Simulation summary

formula, space group, case, theory, result
monoclinic ZrO2, P21/c, "vanadium (V, which isn't a vacancy) on Zr's site, charge -1, spin 1, about C1 symmetry", PBEsol on HSE06 geometries, total oxygen spin population 0.12 electrons; total vanadium spin population 1.82 electrons; total zirconium spin population 0.06 electrons
rutile TiO2, -, "Os at the Ti position, Q = +2, S = 1, pseudo-C2h symmetry", r2SCAN on HSE06 geometries, total oxygen spin population 0.63 electrons; total osmium spin population 1.24 electrons; total titanium spin population 0.12 electrons